First-principles data

We ran PBE+D4 on GaInLa (space group P-6m2) (biaxially strained by +0.75% in the (10-10) plane) and found that its computed band gap is 0.00 eV.

We ran SCAN on GeRh (space group Pm-3m) (shear strain of +2.25% between the [110] and [001] directions) and found that its DOS within ~0.2 eV of EF is 1.056 states/eV per atom, its Fermi velocity averaged over the Fermi surface is 3.774 10⁵ m/s, its E_strain is 1.041 meV/atom and its shear stress is 1.022 GPa.

When Ba2FeSnO6 (space group P4/mmm) (-1.5% uniaxial strain along [001]) is calculated with DFT (PBEsol), the computed band gap is 0.00 eV.

We ran DFT (PBE) on AlC2Ti3 (space group P63/mmc) and found that its DOS within ~0.4 eV of EF is 0.320 states/eV per atom.

We ran DFT (r2SCAN) on MgSiP2 (space group P3m1) and found that its DOS within ~0.2 eV of EF is 0.080 states/eV per atom.

We ran DFT (r2SCAN) on CdMg2O6Zn3 (space group Pmmm) and found that its a is 3.054 Å, its b lattice parameter is 4.386 Å, its unit-cell parameter c is 9.211 Å, its mass per unit volume is 6.099 g/cc, its mean NN distance is 2.116 Å and its shortest O nearest-neighbour distance is 2.079 Å.

We ran DFT (PBE) on ordered Sc0.8Al0.2N (space group R-3m) (remark: doubtful: the gap is so narrow that the bands may be crossed or inverted) and found that its computed band gap is 0.13 eV.

We ran HSEsol on ordered Sn0.5Ge0.5O (space group Cm) and found that its computed band gap is 2.26 eV.